First-principles data

HfTaCN (P3m1), same cell size and shape as HfZrCN by PBEsol -> phonon resistivity ρph perpendicular to c at T = 300 K 48.58 μΩ-cm, c-axis electron-phonon resistivity at 300 K 21.03 μΩ-cm, EPC constant λ 0.412, mean free path of electrons at 300 K 8.211 nm
In₃AlN₄ (R-3m) by PBEsol -> cell volume per atom 11.5 Å^3/atom